First-principles data

When a two-dimensional crystal of Mo$_3$TeSe$_5$ is calculated with GGA-PBEsol (remark: doubtful: it includes the strain energy of another functional's geometry), the mixing energy relative to isostructural MoTe$_2$ and MoSe$_2$ sheets is 6.737 meV atom⁻¹.